[r²SCAN] tetragonal Au3Cr5 [P4/mmm] (remark: doubtful: it relaxed to a cell whose proportions differ from the given one's by over 8%): total magnetic moment per atom = 0.6 μB per atom
[r²SCAN+rVV10] monoclinic NbPt2S4Te2 [C2/m] (remark: doubtful: it includes the strain energy of another functional's geometry): E_form = -0.5 eV/atom
[PET-OMat-S (machine-learned potential)] CaSn4Se5 [R-3m]: lowest zone-centre optic mode frequency (negative when imaginary) = 11.41 cm^-1
[DFT-LDA] 1T-MnTe2: magnetocrystalline anisotropy energy density (positive for an easy axis) = 1.272 MJ/m³, orbital moment of the most magnetic element = 0.053 μ_B, VRH Poisson's ratio = 0.258
[GGA-PBEsol] Ba2SbTaO6 [C2/m]: V/N = 15 A^3/atom
[DFT-LDA] rhombohedral Cu5Ni2 [R-3m]: total magnetic moment per atom = 0.1 μB per atom
[HSE12] tetragonal Hg2PoTe [P4/mmm], +2% uniaxial strain parallel to [110]: lowest zone-centre optic mode frequency (negative when imaginary) = 12.57 cm^-1
[HSE] monoclinic CsHS [P2_1/m], same cell size and shape as CsHSe: CBM effective mass = 0.40 m_e